* Hf6Al2O [I4/mmm]: HSE06 theoretical band gap 0.00 eV
* F7MnSi [P2_1]: r2SCAN+U+rVV10 volume per atom 12.8 Å³ per atom
* ordered Cs0.5Rb0.5NaO [P4/nmm]: r2SCAN theoretical density 4.25 g cm⁻³, ΔE vs. competing phases 18 meV per atom, cohesive energy of the solid 2.75 eV/atom
* Mn4Fe4Co7Si5 [R3m]: r2SCAN maximum on-site magnetic moment 3.15 Bohr magnetons, saturation magnetisation μ_0M_s 1.28 T, magnitude of the spin polarisation P at the Fermi energy 19 %, energy change from FM to the most stable non-FM ordering -46 meV per magnetic atom